First-principles data

formula & case & functional & remark & Sc dopant segregation energy from the center of the film (negative favors segregation) [eV per Sc] \\
\hline
substrate-free Hf0.5Zr0.5O2 film with a thickness of 6 cation layers, cut parallel to the (100) plane of the polar Pca21 crystal & polar c axis, alternate Hf and Zr layers, 1 × 2 in-plane cell, bare surfaces, 2 Sc-for-Hf substitution and 1 O vacancy per 51 Å² cell, dopants in the next-to-outermost cation plane at the face that had the lower vacuum level before doping & r2SCAN+rVV10 & this method missed its lab check; the doped film is only metastable; the doped film is only metastable with the dopants in the middle; includes a rearrangement of a face with the dopants in the middle & -0.100 \\
a free-standing (001) film of 6 cation layers cut from monoclinic (P21/c) HfO2 & 2×1 cell, bare, doped with 2 Sc for Hf and 1 O vacancy per 53 Å² cell, dopants in the outermost cation layer & LDA on r2SCAN+rVV10 geometries & the same calculation in r2SCAN+rVV10 missed its lab check & -1.036 \\